DFT results

formula; symmetry; system; method; remark; result
α-cristobalite SiO2(101) surface with 4.9 single silanol groups per nm²; -; "C atom (in C2H6O2Sb; bonded to 2 H, O and C) of the adsorbed product of the step O-Sb(OEt)2* + H2O → O-Sb(OH)(OEt)* + EtOH (earlier: Sb(OEt)3 binds at O-H and loses OEt as EtOH), surface coverage 0.61 nm⁻²"; r²SCAN ΔSCF on r²SCAN+rVV10 geometries; "not checked against measurements; the product may have lower forms; less sure, as electrons probably drifted into a level that the hole pulls down"; "core-level C 1s binding-energy shift (relative to C bonded to 2 H, O and C in gaseous Sb(OEt)3) 0.53 eV; final-state (screening) part of the C 1s shift (relative to C bonded to 2 H, O and C in gaseous Sb(OEt)3) -0.43 eV"
amorphous Al2O3 with a surface fluorine density of 7.2 nm⁻²; -; "C atom (bonded to 3 H and N; one of 4 alike) of intact adsorbed SiMe2(NMe2)2, surface coverage 0.90 nm⁻²"; r²SCAN ΔSCF on r²SCAN+rVV10 geometries; "not checked against measurements; one small patch, and a learned potential made the glass; the surface is metastable, as it has a lower form"; "core-level C 1s binding-energy shift (relative to C bonded to 3 H and N in gaseous SiMe2(NMe2)2) 1.53 eV; initial-state part of the C 1s shift (relative to C bonded to 3 H and N in gaseous SiMe2(NMe2)2) 2.34 eV; final-state (screening) part of the C 1s shift (relative to C bonded to 3 H and N in gaseous SiMe2(NMe2)2) -0.81 eV"
C; Fd-3m; B on C's site next to Be on C's site, charge -1, atom: C with 3 C at 1.50 to 1.54 Å and 1 Be at 1.60 Å, 1.6 Å from the defect; HSE06 ΔSCF on r²SCAN geometries; "such values missed their lab check; one k-point can split like atoms by about 0.3 eV"; core-level C 1s binding-energy shift (relative to the perfect crystal) -2.99 eV
amorphous HfO2 with a surface fluorine density of 6.7 nm⁻²; -; "C atom (bonded to 2 H, C and Al; C-C 1.54 Å, C-Al 2.01 Å) of intact adsorbed AlEt3, surface coverage 0.84 nm⁻²"; r²SCAN ΔSCF on r²SCAN+rVV10 geometries; "not checked against measurements; one small patch, and a learned potential made the glass; the surface is metastable, as it has a lower form"; "core-level C 1s binding-energy shift (relative to C bonded to 2 H, C and Al in gaseous AlEt3) -0.51 eV; initial-state part of the C 1s shift (relative to C bonded to 2 H, C and Al in gaseous AlEt3) 0.82 eV; final-state (screening) part of the C 1s shift (relative to C bonded to 2 H, C and Al in gaseous AlEt3) -1.33 eV"